transition-state structure for vapor-phase formation of H2O and Si(OSiH3)3(OCH2CH3) from CH3CH2OH and Si(OH)(OSiH3)3, singlet path; second reactant: a molecular model of a lone silanol; surface modeled: silica
functional: ωB97X-D3(BJ)
incipient Si–O bond distance: 1.78 angstrom
forming-bond Si-O Mayer BO: 0.82

the reactant complex of the gas-phase reaction Hf(CH3O)(MeCp)2(CH3) + cyclo[OSiH2OSiH2] → Hf(OSiH2OSiH2OCH3)(MeCp)2(CH3), singlet; second reactant: a molecular model of a siloxane ring of two Si; surface modeled: silica
functional: ωB97X-D3(BJ)
r(Si–O) for the bond made in the reaction: 1.78 angstrom
MBO of the Si–O bond that forms in the reaction: 0.67

pre-reaction complex of the gas-phase reaction Si(OCH3)3(CH2CH2CH3) + Si(CH3)(OSiH3)3 → Si(CH3)(OCH3)2(CH2CH2CH3) + Si(OCH3)(OSiH3)3, singlet; second reactant: a molecular model of a methyl; surface modeled: a low-k organosilicate
functional: ωB97X-D3(BJ)
r(Si–O) for the bond made in the reaction: 3.45 angstrom
MBO of the Si–O bond that forms in the reaction: 0.00

TS2 (Si–O bond cleavage, SiO2 model cluster Si(OSiH3)2(OH)-OSiH3, aqueous H3PO4 + H3O⁺ etchant), 3 further explicit waters, etchant at 1 mol/L, its parts already together, associative path; at this point: H transfer
functional: B3LYP-D4/C-PCM
Si(central)–O(leaving) bond length: 1.641 angstrom
magnitude of the unstable-mode frequency: 552 cm^-1

first activated complex formed when an aqueous OH⁻ ion breaks the silicon–oxygen bond of the SiO2 model compound Si(OSiH3)(OH)2-OSiH3, 3 further explicit waters, etchant at 1 mol/L, associative path; at this point: Si-O forms and H transfer
functional: B3LYP-D4/C-PCM
Si(central)–O(leaving) bond length: 1.673 angstrom
magnitude of the unstable-mode frequency: 169 cm^-1
Si···O distance for the bond being formed: 2.428 angstrom
angle θ between the incipient bond and the bond to the leaving group (LG): 177 degrees

first intermediate in the aqueous cleavage of the Si-O bond of Si(OH)2F-OSiH3 (a cluster model of SiO2) by acid hydrolysis with H3O⁺, 3 further explicit waters, etchant at 1 mol/L, associative path; at this point: adduct
functional: B3LYP-D4/C-PCM
Si(central)–O(leaving) bond length: 1.641 angstrom

the intermediate in the aqueous cleavage of the Si-O bond of Si(OH)-O at a bridgehead of the cage Si(OSiH2O)3SiH (a cluster model of SiO2) by HF with H3O⁺, 3 further explicit waters, etchant at 1 mol/L, its parts already together, associative path; at this point: adduct
functional: B3LYP-D4/C-PCM
Si(central)–O(leaving) bond length: 1.801 angstrom
Si–F bond distance (new bond): 1.705 angstrom
∠(new bond, bond to LG): 174 degrees

intermediate in the aqueous cleavage of the Si-O bond of Si(OH)3-OCH3 (a cluster model of deposited SiO2) by HF with H3O⁺, 3 further explicit waters, etchant at 1 mol/L, its parts already together, associative path; at this point: adduct
functional: B3LYP-D4/C-PCM
Si(central)–O(leaving) bond length: 1.937 angstrom
Si–F bond distance (new bond): 1.677 angstrom
∠(new bond, bond to LG): 177 degrees

second reaction intermediate (IM2) in the aqueous-phase Si–O scission of the SiO2 model cluster SiF3-OSi(OH)F2 by HF, 3 further explicit waters, etchant at 1 mol/L, associative path; at this point: adduct
functional: B3LYP-D4/C-PCM
Si(central)–O(leaving) bond length: 1.725 angstrom

fifth transition state in the aqueous cleavage of the Si-O bond of SiF3-OSiF3 (a cluster model of SiO2) by HF2⁻, 3 further explicit waters, etchant at 1 mol/L, associative path; at this point: Si-O breaks and H transfer
functional: B3LYP-D4/C-PCM
Si(central)–O(leaving) bond length: 3.039 angstrom
magnitude of the unstable-mode frequency: 53 cm^-1

third transition state in the aqueous cleavage of the Si-O bond of SiF3-OSi(CH3)3 (a cluster model of a silylated oxide or low-k film) by OH⁻, 3 further explicit waters, etchant at 1 mol/L, associative path; at this point: 2 H transfers
functional: B3LYP-D4/C-PCM
Si(central)–O(leaving) bond length: 1.805 angstrom
magnitude of the unstable-mode frequency: 362 cm^-1

intermediate in the aqueous cleavage of the Si-O bond of Si(CH3)(OH)2-OSi(OH)3 (a cluster model of a low-k organosilicate) by water, 3 further explicit waters, in pure water, associative path; at this point: adduct
functional: B3LYP-D4/C-PCM
Si(central)–O(leaving) bond length: 1.830 angstrom

intermediate minimum on the reaction profile for Si–O scission by HF2⁻ in the water-solvated SiO2 model cluster Si(OH)3-OSiH3, 1 further explicit water, etchant at 1 mol/L, associative path; at this point: adduct
functional: B3LYP-D4/C-PCM
Si(central)–O(leaving) bond length: 1.665 angstrom
Si–F bond distance (new bond): 1.748 angstrom
∠(new bond, bond to LG): 91 degrees

third transition state in the aqueous cleavage of the Si-O bond of Si(OSiH3)3-OH (a cluster model of SiO2) by F⁻ with NH4⁺, 3 further explicit waters, etchant at 1 mol/L, its parts already together, associative path; at this point: Si-O breaks
functional: B3LYP-D4/C-PCM
Si(central)–O(leaving) bond length: 2.278 angstrom
magnitude of the unstable-mode frequency: 133 cm^-1

fifth transition state in the aqueous cleavage of the Si-O bond of Si(CH2SiH3)(OH)2-OSiH3 (a cluster model of a low-k film or a silane's monolayer) by HF with H3O⁺, 3 further explicit waters, etchant at 1 mol/L, its parts already together, associative path; at this point: Si-O breaks
functional: B3LYP-D4/C-PCM
Si(central)–O(leaving) bond length: 2.310 angstrom
magnitude of the unstable-mode frequency: 114 cm^-1

second transition state in the aqueous cleavage of the Si-O bond of Si(OH)3-OH by H2O2 (keeping its O-O bond), 3 further explicit waters, etchant at 1 mol/L, associative path; at this point: H transfer
functional: B3LYP-D4/C-PCM
Si(central)–O(leaving) bond length: 1.676 angstrom
magnitude of the unstable-mode frequency: 352 cm^-1

second transition state in the aqueous cleavage of the Si-O bond of Si(CH3)(OH)2-OSiH3 (a cluster model of a low-k organosilicate) by HF with acetic acid, 3 further explicit waters, etchant at 1 mol/L, its parts already together, associative path; at this point: H transfer
functional: B3LYP-D4/C-PCM
Si(central)–O(leaving) bond length: 1.744 angstrom
magnitude of the unstable-mode frequency: 466 cm^-1

first TS on the Si–O cleavage pathway for attack of H3PO4 together with H3O⁺ on the SiO2 model cluster Si(OSiH3)2(OH)-OSiH3 in water, 3 further explicit waters, etchant at 1 mol/L, its parts already together, associative path; at this point: Si-O forms
functional: B3LYP-D4/C-PCM
Si(central)–O(leaving) bond length: 1.631 angstrom
magnitude of the unstable-mode frequency: 84 cm^-1
Si···O distance for the bond being formed: 2.155 angstrom
angle θ between the incipient bond and the bond to the leaving group (LG): 82 degrees

third transition state (TS3) on the pathway in which HF2⁻ attacks SiF3-OSi(OH)3 (a cluster representing SiO2) in water and cleaves its Si–O bond, 3 further explicit waters, etchant at 1 mol/L, associative path; at this point: H transfer
functional: B3LYP-D4/C-PCM
Si(central)–O(leaving) bond length: 1.859 angstrom
magnitude of the unstable-mode frequency: 554 cm^-1

fourth transition state in the aqueous cleavage of the Si-O bond of Si(NH2)3-OSiH3 (a cluster model of silicon oxynitride) by HF with H3O⁺, 3 further explicit waters, etchant at 1 mol/L, its parts already together, associative path; at this point: H transfer
functional: B3LYP-D4/C-PCM
Si(central)–O(leaving) bond length: 1.727 angstrom
magnitude of the unstable-mode frequency: 436 cm^-1

transition state in the aqueous cleavage of the Si-O bond of Si(OSiH3)3-OSiH3 (a cluster model of SiO2) by water (helped by H3PO4), 3 further explicit waters, etchant at 1 mol/L, direct path with no adduct; at this point: Si-O forms, Si-O breaks and 4 H transfers
functional: B3LYP-D4/C-PCM
Si(central)–O(leaving) bond length: 1.835 angstrom
magnitude of the unstable-mode frequency: 565 cm^-1
Si···O distance for the bond being formed: 1.770 angstrom
angle θ between the incipient bond and the bond to the leaving group (LG): 178 degrees

the sixth intermediate in the aqueous cleavage of the Si-O bond of SiF3-OSi(NH2)3 (a cluster model of silicon oxynitride) by HF2⁻, 3 further explicit waters, etchant at 1 mol/L, associative path; at this point: adduct
functional: B3LYP-D4/C-PCM
Si(central)–O(leaving) bond length: 1.893 angstrom

the transition state of the gas-phase ligand exchange Ru(acac)2(CO)2 + SiH2Cl2 → Ru(acac)Cl(CO)2 + SiH2ClOC(CH3)(CHC(CH3)(O)), singlet path; acac: acetylacetonate
functional: ωB97X-V
incipient Si–O bond distance: 1.73 angstrom
forming-bond Si-O Mayer BO: 0.80

third transition state in the aqueous cleavage of the Si-O bond of Si(OH)3-OSn(OH)3 (a cluster model of a silicate of Sn) by HF with H3O⁺, 3 further explicit waters, etchant at 1 mol/L, its parts already together, associative path; at this point: Si-O breaks
functional: B3LYP-D4/C-PCM
Si(central)–O(leaving) bond length: 2.260 angstrom
magnitude of the unstable-mode frequency: 143 cm^-1

gas-phase reaction Si(CH3)3(OCH3) + HOSiH2OSiH2OH → Si(CH3)3(OSiH2OSiH2OH) + CH3OH, second reactant: a molecular model of a pair of neighbouring silanols; surface modeled: silica
functional: ωB97X-D3(BJ)
r(Si–O) of the reacting bond in the first reactant: 1.66 angstrom
Mayer's bond order for the reacting silicon-oxygen bond in the first-listed reactant: 1.12
Si partial charge in the first reactant (Hirshfeld scheme): 0.43 e
length of the hydrogen–oxygen bond that reacts in the second reactant: 0.97 angstrom
MBO(H–O) for the reacting bond in the second reactant: 0.93

product complex of the gas-phase reaction Al(CH3CH(CH3)O)(CH3)2 + Si(OCH3)(OSiH3)3 → Al(CH3O)(CH3)2 + Si(OSiH3)3(OCH(CH3)2), singlet; second reactant: a molecular model of a methoxy group; surface modeled: silica
functional: ωB97X-D3(BJ)
r(Si–O) for the bond made in the reaction: 1.68 angstrom
MBO of the Si–O bond that forms in the reaction: 0.93

third transition state in the aqueous cleavage of the Si-O bond of Si(OH)2-O in the ring Si(OH)2O(SiH2O) (a cluster model of strained SiO2) by H3PO4, 3 further explicit waters, etchant at 1 mol/L, associative path; at this point: Si-O breaks and 2 H transfers
functional: B3LYP-D4/C-PCM
Si(central)–O(leaving) bond length: 1.851 angstrom
magnitude of the unstable-mode frequency: 274 cm^-1

second intermediate in the aqueous cleavage of the Si-O bond of Si(OSiH3)(OH)2-OSiH3 (a cluster model of SiO2) by water (helped by acetic acid), 3 further explicit waters, etchant at 1 mol/L, associative path; at this point: adduct
functional: B3LYP-D4/C-PCM
Si(central)–O(leaving) bond length: 1.779 angstrom

transition state of the gas-phase ligand exchange Ir(acac)(CO)2 + SiH2I2 → IrI(CO)2 + SiH2IOC(CH3)(CHC(CH3)(O)), singlet path, step 2 of 2; acac: acetylacetonate
functional: ωB97X-D3(BJ)
r(Si–O) for the bond made in the reaction: 1.78 angstrom
MBO of the Si–O bond that forms in the reaction: 0.72

the first transition state in the aqueous cleavage of the Si-O bond of Si(OH)F2-OSiH3 (a cluster model of SiO2) by H2SO4, 3 further explicit waters, etchant at 1 mol/L, its parts already together, associative path; at this point: Si-O forms
functional: B3LYP-D4/C-PCM
Si(central)–O(leaving) bond length: 1.609 angstrom
magnitude of the unstable-mode frequency: 129 cm^-1
Si···O distance for the bond being formed: 2.247 angstrom
angle θ between the incipient bond and the bond to the leaving group (LG): 82 degrees

third transition state (TS3) on the pathway in which HF2⁻ attacks Si(OH)F2-OSiH3 (a cluster representing SiO2) in water and cleaves its Si–O bond, 2 further explicit waters, etchant at 1 mol/L, associative path; at this point: 3 H transfers
functional: B3LYP-D4/C-PCM
Si(central)–O(leaving) bond length: 1.792 angstrom
magnitude of the unstable-mode frequency: 446 cm^-1

the first transition state in the aqueous cleavage of the Si-O bond of Si(OSiH3)2(CH3)-OSiH3 (a cluster model of a low-k organosilicate) by NH2O⁻, 3 further explicit waters, etchant at 1 mol/L, associative path; at this point: Si-O forms
functional: B3LYP-D4/C-PCM
Si(central)–O(leaving) bond length: 1.646 angstrom
magnitude of the unstable-mode frequency: 96 cm^-1
Si···O distance for the bond being formed: 2.617 angstrom
angle θ between the incipient bond and the bond to the leaving group (LG): 76 degrees